First-principles data

[r²SCAN+rVV10] bare monoclinic HfO2(-111), surface O atom (bonded to 3 Hf, and to Mo of the adsorbate; 1.0 Å below the adsorbate-free surface's top heavy atom) beside intact adsorbed MoO2Cl2, coverage 0.76 per nm²: smallest bond length d(O–Hf) = 2.12 Å, length of the longest oxygen–hafnium bond = 2.21 Å, d(O–Mo_ads) = 2.41 Å